We ran GGA-PBEsol on MgLaRu in P-62m and found that its ΔHf is -0.12 eV/atom.